KInAg2F4 (space group Pm) by r²SCAN -> volume 16 Å³ per atom
C1 N4 Si2 (space group Aea2, orthorhombic), -1.2% uniaxial strain along [100] by GFN1-xTB (tight binding) -> volume 14 Å³ per atom
Zr2CrIr (space group Cmmm) by PET-OMat-S (machine-learned potential) -> volume 18 Å³ per atom
HfWSi2C4 (space group P3m1) by r²SCAN -> volume 12 Å³ per atom
Al1 Cu1 Ni1 Zr1 (space group F-43m, cubic), +1.5% biaxial strain in the (001) plane by r²SCAN -> volume 15 Å³ per atom
AgIn2PS2 (space group I-4m2) by PBEsol+D3(BJ) -> volume 24 Å³ per atom
Cd1 Mg2 Se3 (space group Cc, monoclinic) by PBEsol -> volume 27 Å³ per atom
Pb1 Pd5 (space group R32, rhombohedral) by PBEsol -> volume 16 Å³ per atom